Computed values

DD-PBE0 on HSE06 geometries run on diamond cubic Si [Fd-3m], interstitial Hf, charge +2, spin 1, about C3v symmetry, nucleus: Si with 4 Si at 2.34 to 2.45 Å and 1 Hf at 2.85 Å, 2.85 Å from the atom with the most spin, mean of 3 alike (remark: the ground state is unsure; the isotropic part lacks core polarization) finished: isotropic part of the ²⁹Si hyperfine tensor = -3.25 MHz, axial component b of the ²⁹Si hyperfine tensor (A∥ = a + 2b) = -6.15 MHz